Simulation summary

AM05 run on cubic NaSi2 [P4132, no. 213], neutral Na antisite on the Si site (Na_Si), Na-rich environment, 24 atoms per supercell (remark: doubtful: it includes the strain energy of another functional's geometry) finished: energy of formation = 1.4 eV
LDA run on tetragonal O4TiZr [I-4m2, no. 119], neutral Zr vacancy (V_Zr), 30 atoms per supercell, pure elements as reference (remark: doubtful: it includes the strain energy of another functional's geometry) finished: energy of formation = 17.0 eV
PBE run on trigonal Al2GaP3 [P3m1, no. 156], neutral Ga antisite on the P site (Ga_P) (next to 1 Al and 3 Ga), 24 atoms per supercell, pure elements as reference (remark: doubtful) finished: energy of formation = 2.4 eV
PBE run on fluorite-type PtSn2 [Fm-3m], neutral Sn-on-Pt antisite, 24-atom cell, Sn-rich (remark: doubtful) finished: energy of formation = 1.4 eV
MACE-MPA-0+D3(BJ) (machine-learned potential) run on cubic Ge2In2O7, neutral In vacancy (V_In), 44 atoms per supercell, pure elements as reference finished: energy of formation = 7.3 eV
PBE run on monoclinic Al6NbTi [C2/m, no. 12], neutral H interstitial (H_i), 24 atoms per supercell, pure elements as reference (remark: doubtful: it includes the strain energy of another functional's geometry) finished: energy of formation = 0.3 eV
rev-vdW-DF2 run on orthorhombic MoSe4W [Pmmn, no. 59], neutral Mo antisite on the W site (Mo_W), 24 atoms per supercell, pure elements as reference finished: energy of formation = -0.4 eV
PET-OMat-S (machine-learned potential) run on monoclinic GeN4Si2 [Pm, no. 6], neutral N vacancy (V_N) (site 2 of 8), 28 atoms per supercell, pure elements as reference finished: energy of formation = 3.1 eV
PET-MAD-S 1.6 (machine-learned potential) run on cubic KNbO6PSr [F-43m, no. 216], neutral Sr vacancy (V_Sr), 40 atoms per supercell, pure elements as reference finished: energy of formation = 1.9 eV
PBEsol run on cubic Hf3N4Zr [Pm-3m, no. 221], neutral N vacancy (V_N) (next to 6 Hf), 32 atoms per supercell, pure elements as reference finished: energy of formation = 3.6 eV
LAK run on trigonal Mg6S2Se3Te [P3m1, no. 156], neutral Mg vacancy (V_Mg) (next to 3 Se and 1 Te), 48 atoms per supercell, pure elements as reference (remark: doubtful: it includes the strain energy of another functional's geometry) finished: energy of formation = 4.8 eV
r2SCAN run on m-HfO2, neutral F interstitial (F_i), 24 atoms per supercell, pure elements as reference finished: energy of formation = 0.0 eV
MACE-MPA-0 (machine-learned potential) run on tetragonal Ag2GaTe4V [I-4, no. 82], neutral vanadium vacancy (Vac_V), 32 atoms per supercell, pure elements as reference finished: energy of formation = 0.8 eV
PBEsol run on hexagonal Mo2N5W3 [P-6m2, no. 187], neutral W vacancy (V_W) (site 2 of 2), 40 atoms per supercell, pure elements as reference finished: energy of formation = -1.4 eV
r2SCAN run on Cu2TlTe2 [I4/mmm], neutral Tl-on-Cu antisite, 25-atom cell, from the pure elements finished: energy of formation = 1.1 eV
PBEsol run on CdZn2S2Se [P3m1], neutral S vacancy (next to 1 Cd and 3 Zn), 24-atom cell, from the pure elements finished: energy of formation = 3.3 eV
PET-MAD-S 1.6 (machine-learned potential) run on monoclinic Si7Sn [Pm, no. 6], neutral Si vacancy (V_Si) (site 2 of 7), biaxial ε∥ = -1% in (001) ∥ {10-10}_hex of the parent lattice, cell size 32 atoms, Sn-rich chemical potentials finished: energy of formation = 1.9 eV
PBEsol run on orthorhombic MoSi4W [Cmme, no. 67], neutral W antisite on the Mo site (W_Mo), 36 atoms per supercell, pure elements as reference finished: energy of formation = 0.5 eV
LDA run on WMo3S4Se4 [Pm], neutral Se vacancy (site 4 of 4), 24-atom cell, from the pure elements (remark: doubtful: it includes the strain energy of another functional's geometry) finished: energy of formation = 3.1 eV
PBEsol run on trigonal N3Ti2Zr [P-3m1, no. 164], neutral Zr antisite on the Ti site (Zr_Ti), 24 atoms per supercell, pure elements as reference (remark: doubtful: it includes the strain energy of another functional's geometry) finished: energy of formation = 0.0 eV
PET-OMat-S (machine-learned potential) run on trirutile MgO6Sb2, neutral Mg vacancy (V_Mg), 36 atoms per supercell, pure elements as reference finished: energy of formation = 9.7 eV
LDA run on orthorhombic NbO4Ti [Cmmm, no. 65], neutral O vacancy (V_O) (next to 2 Nb and 1 Ti), 24 atoms per supercell, pure elements as reference finished: energy of formation = 6.2 eV
MACE-MPA-0+D3(BJ) (machine-learned potential) run on S2Sb2SnTe2, neutral Sb vacancy (V_Sb) (next to 3 S and 3 Te) in a sheet, biaxial strain ε∥ = -0.5%, cell size 28 atoms, pure-element references finished: energy of formation = 0.6 eV
LDA run on Al2O4Zn spinel [Fd-3m, no. 227], neutral O vacancy (V_O), 28 atoms per supercell, pure elements as reference (remark: doubtful: it includes the strain energy of another functional's geometry) finished: energy of formation = 6.5 eV
PBEsol run on monoclinic C5HfTa4 [C2/m, no. 12], neutral C vacancy (V_C) (next to 2 Hf and 4 Ta), 30 atoms per supercell, pure elements as reference finished: energy of formation = 0.8 eV
PBE run on cubic Hf3N4 [Fd-3m, no. 227], neutral interstitial Hf (Hf_i), N-rich environment, 28 atoms per supercell (remark: doubtful: it includes the strain energy of another functional's geometry) finished: energy of formation = 7.8 eV
MACE-MPA-0+D3(BJ) (machine-learned potential) run on orthorhombic HfO4Zr [Cmmm, no. 65], neutral O vacancy (V_O) (next to 1 Hf and 2 Zr), 24 atoms per supercell, pure elements as reference finished: energy of formation = 6.3 eV
PBE run on naquite (FeSi), neutral Si antisite on the Fe site (Si_Fe), Si-rich environment, 32 atoms per supercell finished: energy of formation = 0.7 eV
PBEsol run on monoclinic CdMgO4Zn2 [Pm, no. 6], neutral Mg vacancy (V_Mg), 32 atoms per supercell, pure elements as reference finished: energy of formation = 7.9 eV
PET-OMat-S (machine-learned potential) run on zincblende SZn [F-43m, no. 216], neutral interstitial S (S_i), Zn-rich environment, 32 atoms per supercell finished: energy of formation = 4.0 eV
PET-OMAD-S (machine-learned potential) run on CuAu-ordered AsGa2Sb, neutral Ga vacancy (V_Ga), 32 atoms per supercell, pure elements as reference finished: energy of formation = 2.1 eV
r2SCAN+D4 run on monoclinic GaIn4P5 [Cm, no. 8], neutral In antisite on the P site (In_P) (site 1 of 5), 30 atoms per supercell, pure elements as reference (remark: doubtful: it includes the strain energy of another functional's geometry) finished: energy of formation = 3.0 eV